First-principles data

| Compound | Case | Theory | Remark | Momentum-transfer cross section (at 100 eV) [Å²] | Momentum-transfer cross section (at 300 eV) [Å²] | Momentum-transfer cross section (at 1000 eV) [Å²] | Momentum-transfer cross section (at 3000 eV) [Å²] |
|---|---|---|---|---|---|---|---|
| free pair of neutral hydrogen and niobium atoms | vs. E_cm, classical scattering on the repulsive part of V(r), lowest state found | scalar-relativistic LDA | not checked against measurements | 1.09 | 0.505 | 0.168 | 0.0531 |
| free pair of neutral magnesium and aluminum atoms | vs. E_cm, classical scattering on the repulsive part of V(r), lowest state found | scalar-relativistic LDA | not checked against measurements | 2.43 | 1.35 | 0.565 | 0.224 |
| free pair of neutral bromine and rhenium atoms | vs. E_cm, classical scattering on the repulsive part of V(r), lowest state found | scalar-relativistic CCSD(T) | not checked against measurements | 4.92 | 3.18 | 1.78 | 0.989 |
| free pair of neutral silicon and xenon atoms | vs. E_cm, classical scattering on the repulsive part of V(r), lowest state found | scalar-relativistic Hartree-Fock | not checked against measurements | 4.72 | 2.63 | 1.30 | 0.610 |
| free pair of neutral chromium and thallium atoms | vs. E_cm, classical scattering on the repulsive part of V(r), lowest state found | scalar-relativistic Hartree-Fock | not checked against measurements | 4.92 | 2.99 | 1.63 | 0.888 |
| free pair of neutral phosphorus and palladium atoms | vs. E_cm, classical scattering on the repulsive part of V(r), lowest state found | scalar-relativistic LDA | not checked against measurements | 3.58 | 2.29 | 1.18 | 0.573 |
| free pair of neutral carbon and strontium atoms | vs. E_cm, classical scattering on the repulsive part of V(r), lowest state found | scalar-relativistic LDA | not checked against measurements | 2.49 | 1.44 | 0.652 | 0.279 |
| an isolated pair of neutral As and Sr atoms | lowest electronic state found, classical scattering by the repulsive part of the potential, by centre-of-mass energy | scalar-relativistic PBE0 | not checked against measurements | 4.58 | 2.76 | 1.46 | 0.770 |